Calculated properties

Calculations on RhCu [P-6m2] with DFT-PBEsol (remark: doubtful: differences from other cells or methods may come from unequal k-meshes, smearings or other settings) yield a magnetic moment of 0.00 Bohr magnetons per atom. With DFT-PBE, we obtain for Li2FeP2S6 [P312] (biaxially strained by +1% in the (0001) plane) a magnetic moment of 0.36 Bohr magnetons per atom. With r²SCAN+rVV10, we obtain for BiRuO3 [R3m] a magnetic moment of 0.20 Bohr magnetons per atom. Calculations on MnBi [P63/mmc] (biaxially strained by +2.4% in the (0001) plane) with rVV10 yield a magnetic moment of 1.75 Bohr magnetons per atom. In the lab, unstrained MnBi (P63/mmc) shows a saturation moment per atom of 1.98 μB (0 K).